First-principles data

## Cs₂UO₂Cl₄ (dicesium uranyl tetrachloride) in C2/m, +2.25% biaxial strain parallel to (001), zero out-of-plane strain
HSE06 results
remark: doubtful: the differences between the cells may be largely numerical noise or rounding
reciprocal of the direction-averaged inverse hole effective mass: 4.312 m_0

## Hf2N2Se in P63/mmc, +1.6% biaxial strain in the (0001) plane, other dimensions held
mBJ results
reciprocal of the direction-averaged inverse hole effective mass: 0.482 m_0

## C16H11BrO in P21/c
r2SCAN-L results
reciprocal of the direction-averaged inverse hole effective mass: 5.194 m_0

## B₇As₃Sb₄ in R3
PBEsol results
reciprocal of the direction-averaged inverse hole effective mass: 0.226 m_0

## NbK₃Se₂Te₂ in Fmm2
r2SCAN+rVV10+SOC results
reciprocal of the direction-averaged inverse hole effective mass: 0.792 m_0

## TiSiO₄ (titanium orthosilicate) in Cmmm
mBJ results
reciprocal of the direction-averaged inverse hole effective mass: 2.039 m_0

## Ge₄RuP₄ in P1, -0.75% uniaxial strain parallel to [100]
MS2 results
reciprocal of the direction-averaged inverse hole effective mass: 1.256 m_0

## SnZrSe₂S₂ in P-4, P = 1.5 GPa
rSCAN results
remark: doubtful
reciprocal of the direction-averaged inverse hole effective mass: 1.110 m_0

## AgAlSe2O8 in C2/m, at 4 GPa
PBEsol results
remark: doubtful
reciprocal of the direction-averaged inverse hole effective mass: 1.913 m_0

## TaAuBr₆ in R-3, P = 4 GPa
GLLB-SC results
remark: doubtful
reciprocal of the direction-averaged inverse hole effective mass: 0.653 m_0

## In₂O₃ (indium(III) oxide) in Cmc2₁, under biaxial strain of -3% in the (001) plane
PBEsol results
remark: doubtful
reciprocal of the direction-averaged inverse hole effective mass: 2.336 m_0

## Mg₂BeTe₃ in Cmc2₁
PBEsol results
reciprocal of the direction-averaged inverse hole effective mass: 0.388 m_0
polycrystalline shear modulus in the Voigt-Reuss-Hill approximation: 16.58 GPa
modulus of elasticity (Hill average): 44.10 GPa
median energy of optical transitions: 4.869 eV
ν_VRH: 0.330

## Sb₂O₃ (antimony(III) oxide) in P-42₁c
r2SCAN results
reciprocal of the direction-averaged inverse hole effective mass: 2.005 m_0

## Cd₃BeS₄ in I-42m, +2% uniaxial strain parallel to [110]
r2SCAN results
reciprocal of the direction-averaged inverse hole effective mass: 0.448 m_0
energy relative to the unstrained structure: 1.728 meV/atom
tension-positive uniaxial stress: 1.331 GPa

## AlAu₂BSe₄ in I-4
HSE06 results
remark: doubtful
reciprocal of the direction-averaged inverse hole effective mass: 0.683 m_0

## AuIF₆ in R-3
r2SCAN results
reciprocal of the direction-averaged inverse hole effective mass: 0.496 m_0
E − E(Immm): 0.00 meV/atom